| formula | case | functional | remark | log10 of the rate constant from the adsorbed state in s⁻¹ at 250 °C |
|---|---|---|---|---|
| non-crystalline HfO2 with 6.7 surface OH groups per square nanometer | reaction O-[C3H9Si]* + InCp → O-In* + [C3H9Si]C5H5 (InCp = (cyclopentadienyl)indium) at a full inhibitor layer of (dimethylamino)trimethylsilane (bound by SiMe3(NMe2) + H* → SiC3H9* + C2H7N; 2.5 per nm²), A = 1.19 nm², P = 10 Pa | transition-state theory on optB88-vdW//r²SCAN+rVV10 | not checked against measurements; a higher saddle may lie on the way; from a constrained structure, not a true saddle; one patch of a glass that a learned potential made; with estimated vibrations | -13.6 |